## Fe₅O₅F₃ (P1)
r2SCAN+U results
maximum on-site magnetic moment: 3.91 μB
volume magnetization μ0M: 0.98 T
min(E_non-FM) − EFM: -118 meV per magnetic atom

## AlMn₂Li (F-43m)
r2SCAN results
maximum on-site magnetic moment: 3.73 μB
volume magnetization μ0M: 0.03 T
magnitude of the spin polarisation P at the Fermi energy: 17 %
min(E_non-FM) − EFM: -399 meV per magnetic atom

## Sc₅Fe₃Li₆S₁₄ (P3m1)
r2SCAN results
remark: the magnetic order is undecided
maximum on-site magnetic moment: 3.61 μB
volume magnetization μ0M: 0.09 T
magnitude of the spin polarisation P at the Fermi energy: 51 %
min(E_non-FM) − EFM: -41 meV per magnetic atom

## manganese monochloride (R-3m)
r2SCAN results
maximum on-site magnetic moment: 4.19 μB
volume magnetization μ0M: 0.00 T
min(E_non-FM) − EFM: -324 meV per magnetic atom

## UPH (P-6m2)
r2SCAN+rVV10 results
remark: the magnetic order is undecided
maximum on-site magnetic moment: 1.59 μB
volume magnetization μ0M: 0.49 T
magnitude of the spin polarisation P at the Fermi energy: 86 %
min(E_non-FM) − EFM: 0.6 meV per magnetic atom

## Ca2AcRuO6 (P21)
r2SCAN results
maximum on-site magnetic moment: 1.54 μB
volume magnetization μ0M: 0.00 T
min(E_non-FM) − EFM: -17 meV per magnetic atom

## orthorhombic NiMnGe (Pnma)
r2SCAN results
maximum on-site magnetic moment: 3.53 μB
volume magnetization μ0M: 0.98 T
magnitude of the spin polarisation P at the Fermi energy: 3 %
min(E_non-FM) − EFM: 6 meV per magnetic atom

## thortveitite-type Mn2P2O7 (C2/m)
r2SCAN results
maximum on-site magnetic moment: 4.22 μB
volume magnetization μ0M: 0.00 T
min(E_non-FM) − EFM: -5 meV per magnetic atom